Zn4MgSe5 [P3m1] was studied in r2SCAN, where its lattice thermal conductivity along a at 300 K by the Boltzmann equation in r2SCAN equals 13.62 W/(m K), its lattice thermal conductivity along b at 300 K by the Boltzmann equation in r2SCAN equals 13.62 W/(m K), its lattice thermal conductivity along c at 300 K by the Boltzmann equation in r2SCAN equals 8.79 W/(m K), its free path beyond which half of the heat is carried at 300 K by the Boltzmann equation in r2SCAN equals 82.0 nm, its mean lattice thermal conductivity with one isotope of each element at 300 K by the Boltzmann equation in r2SCAN equals 12.75 W/(m K) and its share of the heat-carrying phonons' scattering that is by four-phonon collisions at 300 K by the Boltzmann equation in r2SCAN equals 15.0 %.

TeSe [P1] was studied in r2SCAN+rVV10, where its lattice thermal conductivity along a at 300 K by the Boltzmann equation in r2SCAN equals 1.27 W/(m K), its lattice thermal conductivity along b at 300 K by the Boltzmann equation in r2SCAN equals 1.14 W/(m K), its lattice thermal conductivity along c at 300 K by the Boltzmann equation in r2SCAN equals 2.53 W/(m K), its free path beyond which half of the heat is carried at 300 K by the Boltzmann equation in r2SCAN equals 21.4 nm, its mean lattice thermal conductivity with one isotope of each element at 300 K by the Boltzmann equation in r2SCAN equals 1.61 W/(m K) and its share of the heat-carrying phonons' scattering that is by four-phonon collisions at 300 K by the Boltzmann equation in r2SCAN equals 6.8 %.